{"compound": "cubic Y2O3", "space_group": "Ia-3", "system": "Ca on Y's site next to interstitial H, charge 0, C1 symmetry, local vibrational mode: the 3rd highest of 3, a bend or wag of H across its bond to O", "method": "RPBE at r2SCAN's lattice", "wave number within the harmonic approximation [cm⁻¹]": 756}
{"compound": "surface site with coordination number 5 on α-AlF3(01-12)", "system": "ligand transfer F* + SiCl2(CH3)2 → Cl* + SiFCl(CH3)2, which hands Cl to a top Al atom (originally bonded to 5 F), 1.92 nm² cell", "method": "r2SCAN+rVV10", "remark": "not checked against measurements", "energy of the lowest-energy bound state located relative to the separated reactants [eV]": -1.72}
{"compound": "inward migration of atomic fluorine at the (0001) surface of ruthenium", "system": "the most weakly bound atom of an adsorbed layer of 5.2 F atoms/nm² (3 per cell), with the others left on the surface, from its most stable site on the surface to that 2.15 to 4.3 Å deep", "method": "rev-vdW-DF2 + harmonic transition-state theory", "remark": "not checked against measurements; the saddle leads to a state with a displaced host atom; the saddle leads to a state with another adatom moved", "log10 k (k in s⁻¹) at 200 °C": -71.8, "log10 k (k in s⁻¹) at 300 °C": -57.3, "log10 k (k in s⁻¹) at 400 °C": -47.1}
{"compound": "silicon (Si)", "system": "Ni_Si, charge -1, 1 unpaired electron", "method": "DFT-r2SCAN", "remark": "rough, as its electronic state depends on the k-points; sensitive to a small gap between the defect's levels", "harmonic nickel–silicon stretch constant for the 2 closest silicon atoms [eV/Å²]": 7.8, "Ni–Si stretching force constant for the 3rd to 4th nearest Si atoms [eV/Å²]": 6.6}
{"compound": "breaking of the Si-Ge bond in a cluster model of SiGe, SiF3-Ge(SiH3)3, on reaction with F⁻ in the aqueous phase", "system": "3 further explicit waters, etchant at 1 mol/L, associative path", "method": "LC-ωPBE-D3(BJ)/SMD//B3LYP-D4", "remark": "this method missed its lab check", "ΔG of the first intermediate (adduct) vs. separated reactants at 25 °C [kJ mol⁻¹]": -19.7, "Gibbs free energy change ΔG on going from the separated reactants to the second TS (Si–O bond formation) at 25 °C [kJ mol⁻¹]": 0.9, "ΔG of the second intermediate vs. separated reactants (adduct, 25 °C) [kJ mol⁻¹]": -10.8, "Gibbs energy ΔG of the Si–Ge bond-breaking transition state TS3 at 25 °C referenced to infinitely separated reactants [kJ mol⁻¹]": 20.6, "INT3 free energy at 25 °C referenced to infinitely separated reactants (after bond scission, with a new group on the reaction center) [kJ mol⁻¹]": 6.0, "relative Gibbs energy of intermediate 4 with respect to the separated reactants, with the bond broken and a new group attached to the center, at 25 °C [kJ mol⁻¹]": 9.1}
{"compound": "bare HfO2(-111) in the monoclinic phase", "system": "reaction MoCl5 → MoCl4* + Cl* (dissociative adsorption), 1.31 nm² cell", "method": "r2SCAN+rVV10", "remark": "the product has a lower form", "ΔE_ZPE of the product state, referenced to the separated reactants [eV]": 0.04}
{"compound": "hydroxylated α-cristobalite SiO2(101) (single silanols, 4.9 OH/nm²)", "system": "band of the O-H stretch of weakly hydrogen-bonded OH bonded to Si (the higher in wavenumber of 2 such; one mode per cell) at the reacting site after the step O-H* + MoCl5 → O-MoCl4* + HCl, 1.6 nm² cell", "method": "DFT-PBEsol", "remark": "such values missed their lab check in r2SCAN+rVV10; the product may have lower forms", "wave number (harmonic) [cm⁻¹]": 3594}
{"compound": "trigonal Ni-Al compound Ni2Al3", "space_group": "P-3m1", "system": "Y_Al, the lowest of the inequivalent sites, rich limits set by the pure elements or spontaneous vacancies, ignoring other compounds", "method": "optB86b-vdW on r2SCAN geometries", "remark": "not checked against measurements", "solution energy of Y under Ni-rich conditions, relative to bulk Y [eV]": 0.56, "solution energy of Y under Al-rich conditions, relative to bulk Y [eV]": 1.58}
{"compound": "Hf0.5Zr0.5O2/SiO2 on a (001)-oriented silicon substrate", "system": "O vacancy (charge 0; 0.8 Å into the amorphous SiO2 from the SiO2/Hf0.5Zr0.5O2 interface nearest the channel's lower face; nearest its centre are O at 0.8 Å, Si at 2.1 Å and Hf at 2.2 Å) in a stack", "method": "PBEsol on HSE06 geometries", "remark": "atoms' shifts narrowly missed their lab check; one small model of the interface; atoms move off their sites", "initial-state contribution to the defect-induced O 1s binding-energy shift ΔEB of an individual atom 2.8 Å from the defect center (algebraically lower of 2 distinct shifts at that distance) [eV]": -0.19, "change in O 1s binding energy on introducing the defect (initial-state model, single atom, higher in value of 2 kinds of site 2.8 Å from the defect centre) [eV]": -0.10, "defect-induced initial-state O 1s core-level shift for one atom 2.9 Å from the defect center [eV]": -0.01, "initial-state contribution to the defect-induced O 1s binding-energy shift ΔEB of an individual atom 3.0 Å from the defect center (algebraically lower of 2 distinct shifts at that distance) [eV]": -0.32, "change in O 1s binding energy on introducing the defect (initial-state model, single atom, higher in value of 2 kinds of site 3.0 Å from the defect centre) [eV]": 0.11, "initial-state contribution to the defect-induced O 1s binding-energy shift ΔEB of an individual atom 3.3 Å from the defect center (algebraically lower of 2 distinct shifts at that distance) [eV]": -0.04}
{"compound": "MgZnO2:Sb (space group Pmc2₁) with Sb substituting 12.5% of Mg, [Sb_Mg] = 2.6×10²¹ cm⁻³", "system": "ordered alloy, periodic array of neutral dopants, at the undoped r2SCAN lattice, site symmetry m, no spin-orbit coupling", "method": "LAK on r2SCAN geometries", "remark": "not checked against measurements; the host is distorted throughout the cell; another form is close in energy, and other methods may prefer it", "net magnetic moment per dopant [μ_B]": 1, "site-projected magnetic moment of Sb [μ_B]": 0.38, "magnetic moment on the ligands of Sb [μ_B]": 0.22}
{"compound": "amorphous Ga-Zn oxide (Ga:Zn = 1:2)", "system": "O atom (bonded to 1 Ga and 2 Zn; 2.92 Å from the defect) at an O vacancy (charge +2; the missing O was bonded to 1 Ga and 2 Zn; nearest metals Zn at 1.7 Å, Ga at 2.6 Å, Zn at 3.1 Å, Zn at 3.2 Å and Ga at 3.3 Å)", "method": "LAK on r2SCAN geometries", "remark": "such values missed their lab check; a learned potential made the glass", "nuclear quadrupole coupling constant C_Q of ¹⁷O [MHz]": 3.21}
{"compound": "In-Zn-O in the amorphous phase (In:Zn at. ratio 1:3)", "system": "Zn atom (bonded to 4 O; 3.83 Å from the defect) at an O vacancy (charge 0; the missing O was bonded to 1 In and 3 Zn; nearest metals In at 1.7 Å, Zn at 1.8 Å, Zn at 2.1 Å, Zn at 2.5 Å and In at 3.3 Å)", "method": "LAK on r2SCAN geometries", "remark": "such values missed their lab check; a learned potential made the glass; it may ionize in a larger cell", "C_Q(⁶⁷Zn) [MHz]": 15.5}
{"compound": "substitutional W on the Ti site at the coherent C54 TiSi2(001)/O-terminated α-quartz SiO2(0001) interface", "system": "one solute atom per 0.59 nm², matched at 1:1 surface cells, rotated by 0.1°, SiO2 strained by -2.9% and -3.4%, with a the shortest axis and c the longest", "method": "DFT-PBEsol", "remark": "not checked against measurements; an idealized interface, with no sites tried inside the SiO2", "minimum segregation energy over all sites, relative to a substitutional site in bulk TiSi2 (negative if bound) [eV]": 0.19}
{"compound": "β-Si3N4", "space_group": "P63/m", "system": "Rh on Si's site, charge +1", "method": "DFT-r2SCAN", "off-center displacement of Rh [Å]": 0.23}
{"compound": "amorphous oxide with a metal composition of In:Ga:Zn = 1:3:2", "system": "In atom (with a share of the trapped electrons; neighbours O at 2.12, 2.15, 2.21 and 2.23 Å; nearest metal In at 2.74 Å; 3.24 Å from the defect) at interstitial H (charge -1; as a hydroxyl; nearest metals Ga at 2.3 Å, Zn at 2.5 Å, Zn at 3.0 Å, In at 3.2 Å and Zn at 3.4 Å)", "method": "DFT-r2SCAN", "remark": "a learned potential made the glass; metals trap two of the electrons, and in HSE06 such forms are almost never as stable as charge +1", "increase in s-electron count within the atomic sphere relative to the same atom without the defect": 0.12}
{"compound": "orthorhombic molybdenum mononitride (MoN)", "space_group": "Pnma", "system": "Br bound to the Mo vacancy, Br next to 5 Mo and 6 N, host N displaced off the lattice sites", "method": "DFT-r2SCAN", "Bader charge on Br [e]": -0.44, "bromine atomic volume V from Bader partitioning [Å³]": 16.7}
{"compound": "encounter complex for gas-phase conversion of BHCl2 and AlH3 into BH2Cl and AlH2Cl by ligand exchange", "system": "singlet", "method": "PW6B95-D3(BJ)//ωB97X-D3(BJ)", "remark": "not checked against measurements", "relative enthalpy at 298 K (vs. separated reactants) [kJ mol⁻¹]": -86.8}
{"compound": "F⁻-assisted Ge–Si bond oxidation by H2O2 in water for the Ge(SiH3)2(OH)-SiH3 cluster model of SiGe", "system": "3 further explicit waters, etchant at 1 mol/L, its parts already together, multistep oxidation", "method": "ωB97M-V/C-PCM//B3LYP-D4", "remark": "this method missed its lab check", "ΔG of the reactant complex vs. separated reactants (25 °C) [kJ mol⁻¹]": 13.0, "Gibbs free energy of the first transition state (Si-F bond formation) relative to the separated reactants at 25 °C [kJ mol⁻¹]": 43.4, "relative Gibbs free energy of Int1 (bond unbroken, 25 °C, separated reactants = 0) [kJ mol⁻¹]": 8.7, "relative Gibbs free energy of intermediate 2 at 25 °C (bond broken and not replaced, separated reactants = 0) [kJ mol⁻¹]": 8.4, "Gibbs energy of the third intermediate relative to the separated reactants, with the bond broken and nothing in its place, 25 °C [kJ mol⁻¹]": 0.0, "Gibbs free energy change at 25 °C on going from the separated reactants to transition state 4 (breaking of the Si-F bond) [kJ mol⁻¹]": 43.1}
{"compound": "cubic cobalt aluminide (CoAl)", "space_group": "Pm-3m", "system": "in uniaxial strain normal to (110), lateral lattice held", "method": "DFT-r2SCAN", "remark": "run without spin, though a magnetic state lies lower at the highest stress", "σ_true at 1.2% tensile strain [GPa]": 4.63, "σ_true at 3% tensile strain [GPa]": 11.0, "σ_true at 6% tensile strain [GPa]": 19.8, "σ_true at 9% tensile strain [GPa]": 26.7, "σ_true at 12% tensile strain [GPa]": 31.9}
{"compound": "heavily tellurium-doped AlAs (F-43m, 1.4×10²¹ dopant atoms/cm³ on 6.25% of the arsenic sites)", "system": "periodic array of neutral dopants, at the undoped r2SCAN lattice, no spin-orbit coupling", "method": "TASK on r2SCAN geometries", "remark": "not checked against measurements", "energy shift on doping of the lowest component of the split conduction band minimum [eV]": -0.425, "spectral weight of the lowest level of the split conduction band edge [%]": 33, "doping-induced shift of the second-lowest level of the split conduction band edge [eV]": -0.030, "CB-edge spectral weight in the 2nd-lowest split level [%]": 66}
{"compound": "FSG (SiOF) with 7 at.% F (modeled as Si36F8O68)", "system": "reaction Si-O + HBr → Si-Br + H-O of one molecule with one Si-O bond, at one 1.62 Å bond picked as typical, with the attacked Si bonded to 4 O, and the leaving O to 2 Si at an angle of 150° to the bond", "method": "PBE0-D3(BJ) on r2SCAN+rVV10 geometries", "remark": "not checked against measurements; the glass is a bond-switching model", "energy of the pre-reaction complex relative to the gas-phase molecule and the bare glass [eV]": -0.09}
{"compound": "SiH3N(CH3)2* dissociation to SiH2N(CH3)2* and H* on the Co/Si-terminated CoSi(100) surface at a preadsorbed N(CH3)2 coverage of 3.4 nm⁻²", "system": "1.17 nm² cell", "method": "RPBE//rev-vdW-DF2", "remark": "the layer rearranges into a higher form than its reference, and a lower one may exist", "ETS − E(gas-phase reactant) [eV]": 0.84, "TS energy shift, covered minus clean surface, gas-referenced [eV]": 1.57}
{"compound": "In-Ga-O in the amorphous phase (In:Ga at. ratio 1:2)", "system": "Ga atom (neighbours O at 1.86, 1.88, 1.89 and 1.89 Å; H at 2.06 Å; nearest metal Ga at 3.13 Å; 2.06 Å from the defect) at an O vacancy with one H 3.7 Å away (charge 0; as H on metal; the missing O was bonded to 3 Ga; the metals nearest to the vacant site are Ga at 1.8 Å, Ga at 1.9 Å, In at 2.7 Å, Ga at 2.9 Å and Ga at 3.8 Å)", "method": "LAK on r2SCAN geometries", "remark": "not checked against measurements; a learned potential made the glass; the isotropic part lacks core polarization; this form is never the stable one in HSE06", "Fermi contact term of the ⁶⁹Ga nucleus [MHz]": 171, "⁶⁹Ga principal HFCC (smallest in magnitude) [MHz]": 164, "principal ⁶⁹Ga HFCC (middle in magnitude) [MHz]": 164, "largest-magnitude ⁶⁹Ga A-tensor principal component [MHz]": 183}
{"compound": "amorphous Ta2O5 film with TiN(001) top and bottom electrodes and 5.2 × 10¹⁴ cm⁻² of extra oxygen", "system": "O atom (bonded to 1 Ti at 1.84 Å and 1 Ta at 1.92 Å with an angle of 153°; 3.5 Å from the defect's centre; 2.0 Å into the amorphous Ta2O5 from the electrode's outer plane) at interstitial H (2.4 Å into the amorphous Ta2O5 from the electrode's outer plane) in a stack", "method": "PBEsol ΔSCF on r2SCAN geometries", "remark": "atoms' shifts narrowly missed their lab check; one small model of the interface; the oxide's binding energies are probably too high", "O 1s XPS peak position in binding energy (EF = 0, calibrated to one measured peak) [eV]": 530.10}
{"compound": "protonolysis channel of the gas-phase ScBr3 + CH3CH(CH3)OH reaction leading to Sc(CH3CH(CH3)O)Br2 + HBr", "method": "PW6B95-D3(BJ)//ωB97X-D3(BJ)", "remark": "the same calculation in ωB97M-V missed its lab check on transition metals' reaction enthalpies", "enthalpy change from reactants to products at 298 K [kJ mol⁻¹]": 6.7}
{"compound": "Ga-Zn-O in the amorphous phase (Ga:Zn at. ratio 5:1)", "system": "O atom (bonded to 2 Ga and 1 Zn; 3.07 Å from the defect) at an O vacancy with one H 2.1 Å away (charge -1; as H on metal; the missing O was bonded to 3 Ga; the metals nearest to the vacant site are Ga at 1.5 Å, Ga at 1.7 Å, Ga at 2.5 Å, Ga at 3.5 Å and Zn at 3.5 Å)", "method": "HSE06 on r2SCAN geometries", "remark": "such values missed their lab check; a learned potential made the glass; metals trap two of the electrons", "nuclear quadrupole coupling constant C_Q of ¹⁷O [MHz]": 5.15}
{"compound": "gallium(III) nitride (GaN)", "system": "Mg_Ga-F_i associate, charge -1, spin 1/2, about Cs symmetry, nucleus: N with 3 Ga at 1.89 to 1.95 Å, with the most spin", "method": "PBEsol on HSE06 geometries", "isotropic ¹⁴N hfcc [MHz]": 24.0, "¹⁴N dipolar HFCC A_dip (A∥ = A_iso + 2A_dip) [MHz]": 33.3, "quadrupolar coupling constant CQ for nitrogen-14 [MHz]": 3.16, "N↑ − N↓ in the atom's Voronoi cell [electrons]": 0.693}
{"compound": "interstitial Mn inside the layer in free-standing monolayer 2H-MoTe2", "method": "dielectric-dependent range-separated hybrid r2SCAN", "stable charge state at midgap Fermi level [e]": 0.00, "highest stable charge state [e]": 1, "lowest stable charge state [e]": -1}
{"compound": "H-decorated O vacancy near the Al2O3 interface on the Ga-terminated GaAs(001) surface", "system": "0.1 Å into the amorphous Al2O3 from interface 1, the upper cation-terminated (001) face of GaAs against Al2O3", "method": "DFT-r2SCAN", "remark": "one site in one model; one charge is only metastable; the same calculation in HSE06 missed its lab check", "ε(+1/0) − E_VBM, GaAs [eV]": 1.27, "ε(+1/-1) − E_VBM, GaAs [eV]": 0.90}
{"compound": "free-standing (010) slab of nonpolar orthorhombic (Pbcn) ZrO2 with 6 cation layers", "system": "indexed on a 5.0 × 5.6 × 5.2 Å cell, with 2 H2O taken up on each face per 26 Å² cell", "method": "r2SCAN+rVV10", "remark": "this method missed its lab check; the Pbcn crystal isn't quite a minimum; it may have no barrier to the lower form; only metastable", "E_surf (mean of both faces, relative to the crystal and free H2O at 0 K) [J/m2]": -0.03}
{"compound": "the reaction Al(N(CH3)2)3* + CuI* → Al(N(CH3)2)3I* + Cu* on Al/Cu-terminated η2-CuAl(001) (axes b < c < a)", "method": "RPBE//rev-vdW-DF2", "remark": "this method puts whole depositions too far uphill", "ΔE_rxn (species adsorbed separately) [eV]": 0.76}
{"compound": "zincblende ZnO with 16.7% Ca cation substitution", "system": "stress-free, one quasi-random Zn40Ca8O48 cell", "method": "DFT-r2SCAN", "remark": "not checked against measurements", "relative energy with respect to the wurtzite phase [meV per formula unit]": 33.4}